Calculations on an F atom (bonded to Mo, and to Hf of the surface; one of 3 alike) of intact adsorbed MoF6 on surface-hydroxylated m-HfO₂(1̄11) (2.3 OH_t and 2.3 OH_br per nm²) (coverage 0.76 per nm²) with PBEsol ΔSCF on r2SCAN+rVV10 geometries (remark: its lab check passed, but had no case like this; partly dissociated, with a bond stretched by over 18%) yield a F 1s BE (vs. E_vac of the adsorbate-free surface, one-point calibration to experiment) of 689.99 eV.

Calculations on an F atom (bonded to W; F-W 1.83 Å; one of 2 alike) of intact adsorbed WF6 on bare Pnma-NiSi(010) (shortest cell edge along b) (coverage 0.89 per nm²) with RPBE ΔSCF on r2SCAN+rVV10 geometries (remark: its lab check passed, but had no case like this; the thin slab distorts; the surface is metastable, as it has a lower form; partly dissociated, with a bond stretched by over 18%; at best metastable, as a reacted form is lower) yield a F 1s core-electron binding energy (CEBE) from EF on a scale anchored to one measured line of 685.10 eV.

Calculations on an F atom (bonded to 3 Mo of the surface) of the adsorbed product of the step WF6 → WF5* + F* on half-monolayer (2×1) phase of O in triply coordinated sites on Mo(110) (coverage 0.89 per nm²) with PBEsol ΔSCF on r2SCAN+rVV10 geometries (remark: its lab check passed, but had no case like this; the product may have lower forms) yield a F 1s core-electron binding energy (CEBE) from EF on a scale anchored to one measured line of 684.46 eV.

Calculations on an F atom (in C2F3O2; bonded to C; one of 2 alike) of reacted CF3COOH (split into C2F3O2 (on Al) and H (on O)) on clean α-Al₂O₃(0001) (coverage 0.73 per nm²) with r2SCAN ΔSCF on r2SCAN+rVV10 geometries (remark: its lab check passed, but had no case like this; other products may be lower) yield a F 1s BE (vs. E_vac of the adsorbate-free surface, one-point calibration to experiment) of 694.01 eV.

Calculations on an F atom (in F5W; bonded to W, and to Ru of the surface; F-W 2.04 Å, F-surface Ru 2.27 Å; one of 2 alike) of the adsorbed product of the step WF6 → WF5* + F* on adsorbate-free Ru(0001) (coverage 0.99 per nm²) with PBEsol ΔSCF on r2SCAN+rVV10 geometries (remark: its lab check passed, but had no case like this; the product may have lower forms) yield a F 1s core-electron binding energy (CEBE) from EF on a scale anchored to one measured line of 683.72 eV.

With HSE06 ΔSCF on r2SCAN+rVV10 geometries, we obtain for an F atom (bonded to Si of the surface; one of 2 alike) of reacted F2 (split into 2 × F (on Si)) on H-terminated Si(110) (one H per top-layer Si atom) (coverage 0.80 per nm²) (remark: other products may be lower) a F 1s BE (vs. E_vac of the adsorbate-free surface, one-point calibration to experiment) of 690.50 eV.

Calculations on an F atom (in F4H2NW; bonded to W) of the adsorbed product of the step N-WF5* + NH3 → N-WF4(NH2)* + HF (earlier: WF6 binds at N-H and loses F as HF) on β-Si₃N₄(0001) termination carrying 6.0 NH₂ + 6.0 NH per nm² (coverage 0.67 per nm²) with PBEsol ΔSCF on r2SCAN+rVV10 geometries (remark: its lab check passed, but had no case like this; the product may have lower forms) yield a F 1s BE (vs. E_vac of the adsorbate-free surface, one-point calibration to experiment) of 687.42 eV.

With PBEsol ΔSCF on r2SCAN+rVV10 geometries, we obtain for an F atom (in FN; bonded to N; accepting an H bond from O) of reacted NF3 (split into FNO (with O from the slab, with no bond to the surface) and 2 × F (on Si)) on OH-terminated amorphous SiO₂ (4.1 OH nm⁻²) (coverage 0.69 per nm²) (remark: its lab check passed, but had no case like this; one small patch, and a learned potential made the glass; the surface is metastable, as it has a lower form; other products may be lower; less sure, as electrons probably drifted into a level that the hole pulls down) a F 1s BE (vs. E_vac of the adsorbate-free surface, one-point calibration to experiment) of 690.79 eV.

Calculations on an F atom (bonded to Si; one of 2 alike) of intact adsorbed SiF2 on adsorbate-free Ir(111) (coverage 0.98 per nm²) with PBEsol ΔSCF on r2SCAN+rVV10 geometries (remark: its lab check passed, but had no case like this) yield a F 1s core-electron binding energy (CEBE) from EF on a scale anchored to one measured line of 684.98 eV.

With PBEsol ΔSCF on r2SCAN+rVV10 geometries, we obtain for an F atom (bonded to Mo, and to Al of the surface; F-Mo 2.09 Å, F-surface Al 1.85 Å; one of 2 alike) of intact adsorbed MoF6 on RuAl(110) (clean surface) (coverage 1.00 per nm²) (remark: its lab check passed, but had no case like this; partly dissociated, with a bond stretched by over 18%; at best metastable, as a reacted form is lower) a F 1s core-electron binding energy (CEBE) from EF on a scale anchored to one measured line of 684.83 eV.

With PBEsol ΔSCF on r2SCAN+rVV10 geometries, we obtain for an F atom (bonded to Ti of the surface) of reacted ClF3 (split into Cl (on Ti), 2 × F (on Ti) and HF (with H from the slab, with no bond to the surface)) on O-terminated TiN(111) (1 ML of O on the sites of the next N layer, with H on one third of the O atoms) (coverage 1.08 per nm²) (remark: its lab check passed, but had no case like this; an idealized termination; other products may be lower) a F 1s core-electron binding energy (CEBE) from EF on a scale anchored to one measured line of 683.83 eV.

Calculations on an F atom (bonded to W, and to Ti of the surface; F-W 2.15 Å, F-surface Ti 1.94 Å) of intact adsorbed WF6 on bare C54-phase TiSi₂(001) (coverage 0.64 per nm²) with RPBE ΔSCF on r2SCAN+rVV10 geometries (remark: its lab check passed, but had no case like this; the thin slab distorts; the surface is metastable, as it has a lower form; at best metastable, as a reacted form is lower) yield a F 1s core-electron binding energy (CEBE) from EF on a scale anchored to one measured line of 684.51 eV.